DFT results

According to HSE06+D3(BJ), BiSI (bismuth sulfoiodide) (space group No. 156) has a highest zone-center phonon frequency of the computed cell of 251.7 1/cm. According to HSE06 hybrid DFT, CsRbLi2BrCl3 (space group Cm) has a highest zone-center phonon frequency of the computed cell of 350.8 1/cm and a mixing enthalpy with respect to Amm2 CsRbLi₂Br₄ and Amm2 CsRbLi₂Cl₄ of 8.988 meV/atom.